Ru8PtRh3 (P-1), middle pair by r2SCAN+SOC (remark: doubtful: it includes the strain energy of another functional's geometry) => defect pairing energy (negative when pairing is favourable) -0.012 eV
In2Al6SnSb7 (Imm2), middle pair by DFT (PBEsol) (remark: doubtful: the reference from which the result counts may be unsound) => defect pairing energy (negative when pairing is favourable) -0.152 eV
Pd6Se7Cl (Pm), well-separated dopants by MACE-MPA-0 (machine-learned potential) => defect pairing energy (negative when pairing is favourable) -0.060 eV
Li6Nb2PO6 (P1), middle dopant pair by BEEF-vdW (remark: doubtful: it includes the strain energy of another functional's geometry) => defect pairing energy (negative when pairing is favourable) -0.362 eV
GaPb5STe5 (P1), closely spaced dopants by optB88-vdW (remark: doubtful: it includes the strain energy of another functional's geometry) => defect pairing energy (negative when pairing is favourable) -0.174 eV
CdIn7Se8 (Pm), middle dopant pair by GAM (remark: doubtful: it includes the strain energy of another functional's geometry) => defect pairing energy (negative when pairing is favourable) 0.060 eV
Ga7CoN8 (Fmmm), closely spaced dopants by r2SCAN meta-GGA => defect pairing energy (negative when pairing is favourable) -0.026 eV
ordered In1.5Ga4.5Al6GeAs11 (P1), closely spaced dopants by r2SCAN+D3(BJ)-ATM (remark: doubtful: the reference from which the result counts may be unsound) => defect pairing energy (negative when pairing is favourable) -0.422 eV